Computed values

gaseous ClF5⁻, doublet, anion of: chlorine pentafluoride
functional: ωB97X-D3(BJ)
zero-point vibrational energy: 0.264 eV
lowest vibrational frequency in the harmonic approximation: 150 cm^-1
largest harmonic wavenumber: 621 cm^-1

gaseous WCl4⁺, doublet, cation of: tungsten tetrachloride
functional: ωB97X-D3(BJ)
zero-point vibrational energy: 0.154 eV
lowest vibrational frequency in the harmonic approximation: 92 cm^-1
largest harmonic wavenumber: 491 cm^-1

gaseous SnH2(SiH3)⁻, singlet, anion of: dihydrido(silyl)tin
functional: ωB97X-D3(BJ)
zero-point vibrational energy: 0.958 eV
lowest vibrational frequency in the harmonic approximation: 135 cm^-1
largest harmonic wavenumber: 2112 cm^-1

gaseous HfF4(OMe2)⁺, doublet, in loosely held pieces, cation of: (dimethyl ether)tetrafluorohafnium
functional: ωB97X-D3(BJ)
zero-point vibrational energy: 2.331 eV